Calculated properties

| crystal | space group | case | experiment | functional | remark | result |
|---|---|---|---|---|---|---|
| Al₄Cu₂NiPt | No. 47 | -3% biaxial strain parallel to (001) | - | GGA-PBE | - | atomic volume 13 Å3/atom |
| V8CN | P4/mmm | at 6 GPa | - | GGA-PBE | - | lattice parameter along the a axis 3.918 Å; c 7.819 Å; density ρ 5.998 g/cm3; nearest-neighbor distance averaged over all atoms 2.114 Å; minimum first-shell distance around C 1.959 Å; longest C–neighbour distance in the first coordination sphere 1.971 Å |
| MoNbS₃Se | No. 156 | at p = 1.5 GPa | - | GFN1-xTB (tight binding) | doubtful: it relaxed to a cell whose proportions differ from the given one's by over 8% | D(E) averaged from about 0.2 eV below to about 0.2 eV above E_F 0.742 states/eV per atom |
| AlIrRuTi | No. 99 | +1.5% [001] uniaxial strain | - | PET-MAD-S 1.6 (machine-learned potential) | - | strain energy per atom 3.659 meV atom⁻¹; axial stress under uniaxial loading (tensile positive) 5.214 GPa |
| Hg₂GeSe₄ | No. 39 | - | Hg2GeSe4 (tetragonal, low-temperature modification, I-4): density = 7.179 g/cm³ (calculated from X-ray cell) | LDA | - | density ρ 7.424 g/cm3; nearest-neighbor distance averaged over all atoms 2.472 Å; lattice parameter along the a axis 7.933 Å; b-axis lattice constant 7.883 Å; c 11.30 Å |
| MnFeScSrO₆ | No. 146 | - | - | GGA-PBE | - | magnetic moment 0.8 μB/atom |
| YHF2 | P4/mmm | - | - | GGA-PBE | - | density ρ 2.600 g/cm3; nearest-neighbor distance averaged over all atoms 2.163 Å; lattice parameter along the a axis 4.366 Å; c 4.285 Å; average nearest-neighbor distance at the 6-coordinate Y site 2.170 Å |
| Zn₃Mg₄O₇ | No. 44 | +2% biaxial strain parallel to (010) | - | rigid-ion Morse (force field) | - | atomic volume 10 Å3/atom |
| Ga3AlO6 | Cm | -2.4% biaxial strain in the (100) plane | - | MACE-MPA-0 (machine-learned potential) | - | strain energy per atom 9.625 meV atom⁻¹; average in-plane stress (σ_xx + σ_yy)/2 (tensile > 0) -6.157 GPa |
| Sn2Ga2Te5 | P-3m1 | on the lattice of Ge2Ga2Te5 | - | rVV10 | doubtful | total density of states (TDOS) at E_F 0.484 states/eV per atom |
| WMo3S4Se4 | P3m1 | +3% uniaxial strain along [11-20] | - | HSE06@PBE | - | computed E_gap 0.9 eV |
| titanium diselenide (TiSe₂) | - | sheet | - | GFN1-xTB (tight binding) | without LO-TO splitting | highest Γ-point phonon frequency 243 1/cm |
| GaAlPSb | R3m | +3% biaxial strain in the (10-10) plane | - | PET-OMat-S (machine-learned potential) | - | lowest zone-center optical phonon frequency (negative if imaginary) 72.94 1/cm |
| lanthanum scandate (LaScO₃) | No. 156 | - | - | GGA-PBEsol | doubtful: the cell is unstable against strain in DFT | elastic modulus C11 201.9 GPa; elastic modulus C12 157.3 GPa; elastic modulus C13 83.62 GPa; elastic modulus C33 142.3 GPa; elastic modulus C44 66.85 GPa |
| Ru₃AgSi₂ | No. 191 | - | - | GGA-PBEsol | - | spin polarization ratio near the Fermi energy -17.39 %; maximum site-projected spin moment 0.595 μ_B |
| AlGa₂P₃ | No. 119 | -0.75% biaxial strain parallel to (001) | - | GGA-PBE | - | atomic volume 21 Å3/atom |
| orthorhombic platinum silicide | No. 62 | -1% biaxial strain parallel to (001) | - | PET-OMAD-S (machine-learned potential) | without LO-TO splitting | highest Γ-point phonon frequency 416 1/cm |
| MnSbS₃ | No. 148 | - | - | HSE | - | computed direct band gap 1.035 eV; maximum site-projected spin moment 3.408 μ_B |
| scandium tantalate (ScTaO₄) | No. 30 | - | - | r2SCAN+rVV10 | - | atomic volume 12 Å3/atom |
| AgAlPt3O8 | R3m | - | - | GGA-PBEsol | - | lattice parameter along the a axis 6.106 Å; c 14.15 Å; density ρ 9.246 g/cm3; nearest-neighbor distance averaged over all atoms 1.998 Å; minimum first-shell distance around Al 1.948 Å; longest Al–neighbour distance in the first coordination sphere 2.160 Å |
| GeSc2SeTe3 | - | sheet, +0.5% biaxial strain in its plane | - | HSEsol | doubtful | CBM depth below vacuum 4.6 eV |
| AlB₃N₄ | No. 115 | (110) biaxial strain, ε_∥ = +3%, ε_⊥ = 0 | - | GGA-PBE | - | computed E_gap 3.0 eV |
| YH2F | P4/mmm | - | - | GGA-PBEsol | - | lattice parameter along the a axis 4.239 Å; c 4.299 Å; density ρ 2.363 g/cm3; nearest-neighbor distance averaged over all atoms 2.127 Å; minimum first-shell distance around H 2.119 Å; longest H–neighbour distance in the first coordination sphere 2.119 Å |
| Al₈Mn₂Ge | No. 14 | - | - | GGA-PBE | - | atomic volume 16 Å3/atom |